Q: What does HSE06 with spin–orbit coupling give for free holes in SrCaTeSe (R3m)?
A: The thermopower at 300 K for a doping level of 1e+18 cm⁻³ is 389 μV K⁻¹, the thermopower at 300 K for a doping level of 1e+19 cm⁻³ is 202 μV K⁻¹, the thermopower at 300 K for a doping level of 1e+20 cm⁻³ is 76 μV K⁻¹ and the thermopower at 300 K for a doping level of 1e+21 cm⁻³ is 30 μV K⁻¹.